{"formula": "CoSi2", "sg": "Fm-3m", "case": "cleavage through a sheet of P on Si sites in the (111) plane, fluorite-type structure, 2.05 P per nm² or 1 per 4 primitive cells of the plane, neutral cell, cut between atomic planes 1.53 Å apart, with Si outermost on both sides", "xc": "r²SCAN+rVV10 on r²SCAN geometries", "remark": "not checked against measurements", "change in rigid work of separation per P atom relative to the pure crystal [eV]": -0.92, "critical stress σc for rigid cleavage, estimated at the r²SCAN peak-stress opening [GPa]": 30.4, "peak traction change Δσ_max/σ_max,0 relative to the pure crystal (estimated at the r²SCAN peak opening) [%]": -4.4}
{"formula": "bare, unpassivated NiSi(010) (space group No. 62, Pnma setting, b shortest)", "case": "surface Ni atom (bonded to 4 Si, and to N of the adsorbate; 0.7 Å above the adsorbate-free surface's top heavy atom) beside intact adsorbed Ta(NtBu)(NEt2)3, coverage 0.44 per nm²", "xc": "RPBE ΔSCF on r²SCAN+rVV10 geometries", "remark": "its lab check passed, but had no case like this; the thin slab distorts; the surface is metastable, as it has a lower form", "Ni 2p3/2 CLS relative to the substrate component [eV]": -0.67}